Calculated properties

Formula & Symmetry & Case & measured & Functional & ε(0) \\
\hline
monoclinic LaNbO$_4$ & P2/c & on the lattice of LuNbO4 & unstrained LaNbO4 (C2/c): static permittivity 19.3 (microwave dielectric ceramic) & PBEsol & 17.4 \\
rhombohedral CaIn$_2$PbBr$_6$ & R3 & -1.5% uniaxial strain along [0001] & - & r2SCAN & 18.1 \\
trigonal MgAgCl$_3$ & P-31m & +2.4% biaxial strain in the (11-20) plane, other dimensions held & - & r2SCAN & 7.0 \\
trigonal ScInN$_2$ & P3m1 & - & - & PBEsol & 13.1 \\
orthorhombic Mg$_2$CdSe$_2$Te & Cmc2$_1$ & -3% uniaxial strain along [100], other dimensions held & - & PBEsol & 8.4 \\
Na2SrSnI6 & R3 & - & - & PBEsol & 10.1 \\
monoclinic Ba$_3$SrAu$_2$O$_4$I$_2$ & Cm & - & - & PBEsol & 9.1 \\
triclinic LiTaO$_3$ & P-1 & - & LiTaO3 (R3c): static permittivity 41 & r2SCAN+D3(BJ) & 12.9 \\
cubic BeCd$_3$S$_4$ & P-43m & -0.5% biaxial strain in the (001) plane & - & BLYP+D3(BJ) & 9.3 \\
monoclinic CaSbO$_2$Cl & P2$_1$/m & - & - & r2SCAN & 12.4 \\
rhombohedral MgSiO$_3$ & R3c & - & MgSiO3 (phase not stated): static permittivity 6 (ceramic, at 1 MHz) & N12 & 13.3 \\
Mg2Zn2STeSe2 & Pmm2 & - & - & r2SCAN & 8.4 \\